Calculated properties

Q: What does r2SCAN+rVV10 give for Cs2BiGaBr6 (space group I4/m)?
A: The electrons per atom (filled shells, Cs 5p) is 6.0, the band centre from the valence band top (filled shells, Cs 5p) is -9.04 eV, the electrons per atom (filled shells, Bi 6s) is 2.0, the band centre from the valence band top (filled shells, Bi 6s) is -11.27 eV, the electrons per atom (filled shells, Bi 6p) is 2.1 and the electrons per atom (filled shells, Ga 4s) is 1.8.

Task: estimate the r2SCAN result for Ga3Co4Hf2 (space group C2/m).
Answer: electrons per atom (filled shells, Hf 5d) 3.2, band centre from the Fermi level (filled shells, Hf 5d) -2.85 eV, electrons per atom (filled shells, Co 3d) 7.9, band centre from the Fermi level (filled shells, Co 3d) -2.15 eV, electrons per atom (filled shells, Ga 4s) 1.1 and band centre from the Fermi level (filled shells, Ga 4s) -7.56 eV

Q: What does r2SCAN give for AlIrV6 (space group Pm-3)?
A: The electrons per atom (filled shells, V 3d) is 4.0, the band centre from the Fermi level (filled shells, V 3d) is -1.70 eV, the electrons per atom (filled shells, Ir 5d) is 7.8, the band centre from the Fermi level (filled shells, Ir 5d) is -3.99 eV, the electrons per atom (filled shells, Al 3p) is 2.6 and the band centre from the Fermi level (filled shells, Al 3p) is -2.94 eV.

Q: What does r2SCAN+rVV10 give for Sr2SiTe2S2 (space group P2_1/m)?
A: The electrons per atom (filled shells, Si 3p) is 2.4, the electrons per atom (filled shells, Te 5s) is 1.8, the band centre from the valence band top (filled shells, Te 5s) is -10.62 eV, the electrons per atom (filled shells, Te 5p) is 4.9, the band centre from the valence band top (filled shells, Te 5p) is -1.93 eV and the electrons per atom (filled shells, S 3p) is 5.0.

Task: estimate the r2SCAN+rVV10 result for Ba6N3I2Cl (space group P-3m1).
Answer: electrons per atom (filled shells, Ba 5p) 6.0, band centre from the valence band top (filled shells, Ba 5p) -12.67 eV, electrons per atom (filled shells, N 2p) 4.8, band centre from the valence band top (filled shells, N 2p) -0.51 eV, electrons per atom (filled shells, I 5p) 5.7 and band centre from the valence band top (filled shells, I 5p) -3.35 eV

Task: estimate the r2SCAN+U result for Cs2MnZr3O8 (space group R3m).
Answer: electrons per atom (filled shells, O 2p) 5.0 and band centre from the valence band top (filled shells, O 2p) -3.06 eV

Q: What does r2SCAN+rVV10 give for C15H10F2O (space group P-1)?
A: The electrons per atom (filled shells, C 2p) is 2.8, the band centre from the valence band top (filled shells, C 2p) is -4.88 eV, the electrons per atom (filled shells, H 1s) is 0.7, the band centre from the valence band top (filled shells, H 1s) is -5.86 eV, the electrons per atom (filled shells, O 2p) is 4.6 and the band centre from the valence band top (filled shells, O 2p) is -3.00 eV.

Q: What does r2SCAN give for Zn5Ag4Nb (space group P4/mmm)?
A: The electrons per atom (filled shells, Nb 4d) is 4.8, the band centre from the Fermi level (filled shells, Nb 4d) is -1.98 eV, the electrons per atom (filled shells, Ag 4d) is 9.9, the band centre from the Fermi level (filled shells, Ag 4d) is -5.37 eV, the electrons per atom (filled shells, Zn 3d) is 10 and the band centre from the Fermi level (filled shells, Zn 3d) is -7.70 eV.

Task: estimate the r2SCAN result for MgNi2In4 (space group R-3m).
Answer: electrons per atom (filled shells, Ni 3d) 9.0, band centre from the Fermi level (filled shells, Ni 3d) -1.72 eV, electrons per atom (filled shells, In 5s) 1.2, band centre from the Fermi level (filled shells, In 5s) -5.53 eV, electrons per atom (filled shells, In 5p) 2.2 and band centre from the Fermi level (filled shells, In 5p) -3.02 eV

Task: estimate the r2SCAN+rVV10 result for Bi5PtBa2 (space group I4mm).
Answer: electrons per atom (filled shells, Ba 5p) 6.0, band centre from the Fermi level (filled shells, Ba 5p) -13.83 eV, electrons per atom (filled shells, Pt 5d) 9.1, band centre from the Fermi level (filled shells, Pt 5d) -3.12 eV, electrons per atom (filled shells, Bi 6s) 1.9 and band centre from the Fermi level (filled shells, Bi 6s) -10.81 eV

Task: estimate the r2SCAN+rVV10 result for C12H16Br2CuN2O3 (space group P-1).
Answer: electrons per atom (filled shells, N 2p) 3.6, band centre from the valence band top (filled shells, N 2p) -5.42 eV, electrons per atom (filled shells, H 1s) 0.6, band centre from the valence band top (filled shells, H 1s) -6.20 eV, electrons per atom (filled shells, Cu 3d) 9.3 and band centre from the valence band top (filled shells, Cu 3d) -2.10 eV

Q: What does r2SCAN give for SnPd4Zr (space group Cmmm)?
A: The electrons per atom (filled shells, Sn 5p) is 2.8 and the band centre from the Fermi level (filled shells, Sn 5p) is -3.68 eV.

Task: estimate the r2SCAN result for PtPdBa (space group Imma).
Answer: electrons per atom (filled shells, Ba 5p) 5.9, band centre from the Fermi level (filled shells, Ba 5p) -13.90 eV, electrons per atom (filled shells, Pd 4d) 9.5, band centre from the Fermi level (filled shells, Pd 4d) -2.84 eV, electrons per atom (filled shells, Pt 5d) 9.3 and band centre from the Fermi level (filled shells, Pt 5d) -2.98 eV

Task: estimate the r2SCAN+rVV10 result for C10H8N2O2 (space group Pc).
Answer: electrons per atom (filled shells, N 2p) 3.4 and band centre from the valence band top (filled shells, N 2p) -5.01 eV

Task: estimate the r2SCAN result for FeMn2 (space group Cmcm).
Answer: electrons per atom (filled shells, Mn 3d) 5.6, band centre from the Fermi level (filled shells, Mn 3d) -3.19 eV, electrons per atom (filled shells, Fe 3d) 6.7 and band centre from the Fermi level (filled shells, Fe 3d) -2.81 eV

Task: estimate the r2SCAN result for Rh5Hf3 (space group Cmmm).
Answer: electrons per atom (filled shells, Hf 5d) 2.8, band centre from the Fermi level (filled shells, Hf 5d) -3.12 eV, electrons per atom (filled shells, Rh 4d) 8.3 and band centre from the Fermi level (filled shells, Rh 4d) -2.79 eV

Task: estimate the r2SCAN+rVV10 result for PdAgSbSe3 (space group P2_12_12_1).
Answer: electrons per atom (filled shells, Sb 5p) 2.6, electrons per atom (filled shells, Se 4p) 4.5 and band centre from the valence band top (filled shells, Se 4p) -3.17 eV

Task: estimate the r2SCAN result for FeTiAs (space group P-62m).
Answer: electrons per atom (filled shells, Ti 3d) 3.1, band centre from the Fermi level (filled shells, Ti 3d) -2.50 eV, electrons per atom (filled shells, Fe 3d) 6.9, band centre from the Fermi level (filled shells, Fe 3d) -2.57 eV, electrons per atom (filled shells, As 4s) 1.5 and band centre from the Fermi level (filled shells, As 4s) -12.86 eV

Task: estimate the r2SCAN+rVV10 result for C13H12Br2N4OPb (space group P-1).
Answer: electrons per atom (filled shells, Br 4p) 5.5 and band centre from the valence band top (filled shells, Br 4p) -1.17 eV

Task: estimate the r2SCAN+rVV10 result for InYSe3 (space group R3m).
Answer: electrons per atom (filled shells, Y 4d) 1.8, electrons per atom (filled shells, In 5s) 1.0, band centre from the valence band top (filled shells, In 5s) -6.20 eV, electrons per atom (filled shells, In 5p) 1.5, electrons per atom (filled shells, Se 4p) 4.6 and band centre from the valence band top (filled shells, Se 4p) -1.94 eV

Task: estimate the r2SCAN+rVV10 result for LiTlCdTe2 (space group C2/m).
Answer: electrons per atom (filled shells, Tl 6s) 1.9, band centre from the valence band top (filled shells, Tl 6s) -4.76 eV, electrons per atom (filled shells, Tl 6p) 1.1, electrons per atom (filled shells, Cd 4d) 10, band centre from the valence band top (filled shells, Cd 4d) -8.42 eV and electrons per atom (filled shells, Te 5s) 1.8

Q: What does r2SCAN+rVV10 give for V5Te8 (space group C2/m)?
A: The electrons per atom (filled shells, V 3d) is 3.9, the band centre from the Fermi level (filled shells, V 3d) is -1.70 eV, the electrons per atom (filled shells, Te 5s) is 1.8, the band centre from the Fermi level (filled shells, Te 5s) is -11.30 eV, the electrons per atom (filled shells, Te 5p) is 4.4 and the band centre from the Fermi level (filled shells, Te 5p) is -2.97 eV.

Task: estimate the r2SCAN+rVV10 result for Ca6As2PS (space group P21/c).
Answer: electrons per atom (filled shells, As 4s) 1.8, band centre from the Fermi level (filled shells, As 4s) -10.71 eV, electrons per atom (filled shells, As 4p) 4.9, band centre from the Fermi level (filled shells, As 4p) -2.56 eV, electrons per atom (filled shells, P 3p) 5.0 and band centre from the Fermi level (filled shells, P 3p) -2.68 eV

Task: estimate the r2SCAN result for Mg30CaSrO32 (space group P4/mmm).
Answer: electrons per atom (filled shells, O 2p) 5.5 and band centre from the valence band top (filled shells, O 2p) -1.75 eV